Calculated properties

monoanion [Ag(C2H4NO2)2]⁻ in water solution, linear, singlet, ligand bound by 2 amine N; ligand, in any protonation state: glycinate | B3LYP-D4/C-PCM with 12 explicit outer waters | mean silver–amine nitrogen bond length 2.156 angstrom | number of hydrogen bonds donated to outer-sphere water molecules 2 | number of HOH···solute hydrogen bonds from the outer waters 10